{"formula": "CuNaSe", "sg": "#194", "xc": "PET-OMAD-S (machine-learned potential)", "C44 [GPa]": 13.21, "Poisson's ratio (Hill)": 0.277, "vL (polycrystal) [km/s]": 3.910, "transverse sound velocity vt of the polycrystalline aggregate [km/s]": 2.171, "elastic Debye temperature θD [K]": 266.3}
{"formula": "Sc3Au4", "sg": "I4/mmm", "xc": "MACE-MPA-0 (machine-learned potential)", "C44 [GPa]": 43.11, "Poisson's ratio (Hill)": 0.306, "vL (polycrystal) [km/s]": 3.668, "transverse sound velocity vt of the polycrystalline aggregate [km/s]": 1.939, "elastic Debye temperature θD [K]": 238.8}
{"formula": "AgLiSO4", "sg": "#82", "xc": "MACE-MPA-0 (machine-learned potential)", "C44 [GPa]": 11.15, "Poisson's ratio (Hill)": 0.381, "vL (polycrystal) [km/s]": 4.003, "transverse sound velocity vt of the polycrystalline aggregate [km/s]": 1.758, "elastic Debye temperature θD [K]": 240.6}
{"formula": "NiPd4Co4", "sg": "#139", "xc": "EAM (force field)", "C44 [GPa]": 88.37, "Poisson's ratio (Hill)": 0.357, "vL (polycrystal) [km/s]": 5.014, "transverse sound velocity vt of the polycrystalline aggregate [km/s]": 2.362, "elastic Debye temperature θD [K]": 336.9}
{"formula": "AlGa2As2Sb", "sg": "#156", "xc": "r2SCAN", "C44 [GPa]": 32.23, "Poisson's ratio (Hill)": 0.250, "hardness (Vickers, empirical estimate) [GPa]": 5.798, "vL (polycrystal) [km/s]": 4.863, "transverse sound velocity vt of the polycrystalline aggregate [km/s]": 2.808, "elastic Debye temperature θD [K]": 317.9}
{"formula": "TiAgZn2", "sg": "Fm-3m", "xc": "PBEsol+SOC", "C44 [GPa]": 82.55, "Poisson's ratio (Hill)": 0.325, "vL (polycrystal) [km/s]": 4.854, "transverse sound velocity vt of the polycrystalline aggregate [km/s]": 2.471, "elastic Debye temperature θD [K]": 335.5}
{"formula": "GaAu5P", "sg": "#123", "xc": "MACE-MPA-0 (machine-learned potential)", "C44 [GPa]": 7.69, "Poisson's ratio (Hill)": 0.463, "vL (polycrystal) [km/s]": 2.686, "transverse sound velocity vt of the polycrystalline aggregate [km/s]": 0.707, "elastic Debye temperature θD [K]": 91.29}
{"formula": "CdNi6Mn", "sg": "#187", "xc": "PET-OMat-S (machine-learned potential)", "C44 [GPa]": 54.19, "Poisson's ratio (Hill)": 0.330, "vL (polycrystal) [km/s]": 5.140, "transverse sound velocity vt of the polycrystalline aggregate [km/s]": 2.588, "elastic Debye temperature θD [K]": 375.7}
{"formula": "ScPt2Hg", "sg": "P4/mmm", "xc": "PBEsol", "remark": "doubtful: differences from other cells or methods may come from unequal k-meshes, smearings or other settings", "C44 [GPa]": 43.59}
{"formula": "Mg2HgZn2Te5", "sg": "I-4m2", "xc": "PET-OMat-S+D3(BJ) (machine-learned potential)", "C44 [GPa]": 20.25, "Poisson's ratio (Hill)": 0.343, "vL (polycrystal) [km/s]": 3.381, "transverse sound velocity vt of the polycrystalline aggregate [km/s]": 1.655, "elastic Debye temperature θD [K]": 175.4}
{"formula": "Ga3Co4Ge", "sg": "#166", "xc": "MACE-MPA-0 (machine-learned potential)", "C44 [GPa]": 56.16, "Poisson's ratio (Hill)": 0.341, "vL (polycrystal) [km/s]": 5.436, "transverse sound velocity vt of the polycrystalline aggregate [km/s]": 2.671, "elastic Debye temperature θD [K]": 390.8}
{"formula": "ordered TiGa0.5Al1.5", "sg": "#166", "xc": "HSE06", "C44 [GPa]": 103.3, "Poisson's ratio (Hill)": 0.171, "vL (polycrystal) [km/s]": 7.709, "transverse sound velocity vt of the polycrystalline aggregate [km/s]": 4.857, "elastic Debye temperature θD [K]": 637.1}
{"formula": "NbZr4C5", "sg": "#87", "xc": "SevenNet-l3i5 (machine-learned potential)", "C44 [GPa]": 133.1, "Poisson's ratio (Hill)": 0.229, "vL (polycrystal) [km/s]": 8.055, "transverse sound velocity vt of the polycrystalline aggregate [km/s]": 4.776, "elastic Debye temperature θD [K]": 673.4}
{"formula": "CrMgRbF6", "sg": "#149", "xc": "PBEsol", "C44 [GPa]": 15.20, "maximum spin magnetic moment on a single atom [μB]": 2.800, "Poisson's ratio (Hill)": 0.308, "vL (polycrystal) [km/s]": 4.424, "transverse sound velocity vt of the polycrystalline aggregate [km/s]": 2.329, "elastic Debye temperature θD [K]": 308.5}
{"formula": "Mg4KSb3", "sg": "#166", "xc": "MACE-MPA-0 (machine-learned potential)", "C44 [GPa]": 13.10, "Poisson's ratio (Hill)": 0.274, "vL (polycrystal) [km/s]": 3.516, "transverse sound velocity vt of the polycrystalline aggregate [km/s]": 1.961, "elastic Debye temperature θD [K]": 207.0}
{"formula": "MoAg2LiO3F3", "sg": "#146", "xc": "PET-OMat-S (machine-learned potential)", "C44 [GPa]": 2.91, "Poisson's ratio (Hill)": 0.447, "vL (polycrystal) [km/s]": 3.560, "transverse sound velocity vt of the polycrystalline aggregate [km/s]": 1.101, "elastic Debye temperature θD [K]": 155.7}